First-principles data

| Compound | Case | Method | Remark | Result |
|---|---|---|---|---|
| adsorbed Al(CH3)2Cl on the Al-terminated (001) surface of θ-CuAl2 with a hexafluoroacetylacetonate (hfac) precoverage of 2.2 per nm² | 1.83 nm² cell, hfac: hexafluoroacetylacetonate | optB88-vdW//rev-vdW-DF2 | the same calculation in rev-vdW-DF2 missed its lab check on clean surfaces; the layer rearranges into a lower form than its reference; the layer has a lower arrangement that the search missed; the search may have missed a lower arrangement of the layer; the clean surface's cell may differ in width; it binds differently on the clean surface | coverage-induced change in adsorption energy from the clean surface (positive if weaker) 0.27 eV |
| ZnO (P63mc) with B on 1.39% of the Zn sites (5.9×10²⁰ cm⁻³) | periodic array of neutral dopants, at the undoped r2SCAN lattice, no spin-orbit coupling | LAK on r2SCAN geometries | the same calculation in HSE06 missed its lab check | optical bandgap increase with EF raised rigidly in the undoped host bands to give the same electron count 0.923 eV; rigid-band electron optical effective mass of the undoped host at equal carrier density 0.398 m0; bare plasma frequency ωp of the pristine host under rigid-band n-type doping to the same carrier density 1.43 eV |